Calculated properties

amorphous Al2O3 with 7.2 OH/nm², reaction B2H6 → B2H6* (in which its B-H bond parts), 1.11 nm² supercell, gas pressure 10 Pa | transition-state theory on rev-vdW-DF2//r²SCAN+rVV10 (remark: this method missed its lab check on sticking probabilities; one patch of a glass that a learned potential made; other bonds change too; the slab has a lower form; with estimated vibrations) | base-10 logarithm of the reverse rate coefficient in s⁻¹ at 250 °C 4.8
amorphous InGaZnO4, O atom (bonded to 1 In and 2 Ga; 2.77 Å from the defect) at an O vacancy (charge 0; the missing O was bonded to 3 In and 1 Ga; nearest metals In at 1.7 Å, In at 2.2 Å, Ga at 2.2 Å, In at 2.3 Å and Ga at 3.5 Å) | r²SCAN (remark: not checked against measurements; a learned potential made the glass; it may ionize in a larger cell; with the core hole its sign may differ) | O 1s binding energy shift in the initial-state approximation, relative to the O mean in the pristine film -0.16 eV | initial-state oxygen 1s core-electron binding energy minus that of the same atom without the defect 0.16 eV
amorphous HfO2 with 6.7 OH/nm², reaction O-H* + HfCl4 → O-HfCl3* + HCl at a full inhibitor layer of (dimethylamino)trimethylsilane (bound by SiMe3(NMe2) + H* → SiC3H9* + C2H7N; 2.5 per nm²), less one molecule per cell,, 1.19 nm² supercell, gas pressure 10 Pa | transition-state theory on optB88-vdW//r²SCAN+rVV10 (remark: not checked against measurements; from a constrained structure, not a true saddle; one patch of a glass that a learned potential made; other bonds change too; the products lie above the transition state; with estimated vibrations) | log10 of the net rate per site in s⁻¹ at 150 °C, for this reaction in the absence of competing ones -2.9 | log10 of the net rate per site in s⁻¹ at 250 °C, for this reaction in the absence of competing ones 0.2 | log10 of the net rate per site in s⁻¹ at 350 °C, for this reaction in the absence of competing ones 2.3
gallium zinc oxide (amorphous, 1 Ga per 1 Zn), Zn atom (neighbours O at 1.91, 1.91 and 2.00 Å; nearest metal Zn at 2.80 Å; 4.52 Å from the defect) at an O vacancy (charge +1; the missing O was bonded to 2 Ga and 1 Zn; nearest metals Ga at 1.9 Å, Zn at 1.9 Å, Ga at 2.5 Å, Zn at 3.0 Å and Ga at 3.4 Å) | r²SCAN (remark: not checked against measurements; a learned potential made the glass; the isotropic part lacks core polarization; this form is never the stable one in HSE06) | A_iso(⁶⁷Zn) 6.6 MHz | principal ⁶⁷Zn hyperfine coupling constant of smallest magnitude 6.0 MHz | ⁶⁷Zn hyperfine principal value (intermediate in magnitude) 6.5 MHz | principal value of A(⁶⁷Zn) with the largest magnitude 7.3 MHz
reaction Ru(dmbd)(CO)3* → Ru(dmbd)(CO)2* + CO* on Ru(0001), dmbd: 2,3-dimethylbutadiene | rev-vdW-DF2 (remark: this method missed its lab check; a ligand is bound by another atom than usual) | forward barrier Ea,fwd, referenced to the adsorbed reactant 0.20 eV
clean (110) surface of molybdenum, reaction SiPh(OMe)3 → SiPh(OMe)2* + OMe* (SiPh(OMe)3 = trimethoxy(phenyl)silane), 1.12 nm² supercell, gas pressure 10 Pa | transition-state theory on optB88-vdW//r²SCAN+rVV10 (remark: r2SCAN+rVV10 missed its lab check on sticking probabilities; crowded by its periodic images) | activation energy of the reaction from the adsorbed state, from the local Arrhenius slope at 250 °C 0.48 eV | log10 k_fwd (k_fwd in s⁻¹, adsorbed reactant) at 250 °C 7.6 | base-10 logarithm of the reverse rate coefficient in s⁻¹ at 250 °C 2.8 | log10 of the forward rate per site in s⁻¹ at 250 °C, ignoring the reverse reaction 4.2
wurtzite GaN with Li on 2.08% of the cation sites and Hf on 4.17% of the cation sites, stress-free, one quasi-random Ga45Hf2LiN48 cell, single domain | r²SCAN+rVV10 (remark: not checked against measurements) | stiffness tensor element c11 342 GPa | stiffness tensor element c12 134 GPa | stiffness tensor element c13 103 GPa | stiffness tensor element c33 365 GPa | stiffness tensor element c44 91 GPa
Nb(CH3)Cl2* → NbCl2* + CH3* on Si-terminated NbSi2(10-12) | rev-vdW-DF2 | Nb–C distance in the transition state, breaking bond 3.29 Å | magnitude of the TS imaginary frequency with the slab atoms held fixed 144 cm⁻¹ | total net Bader charge of the adsorbed species in the TS geometry -0.45 e | ΔE_ZPE‡ for the forward reaction -0.03 eV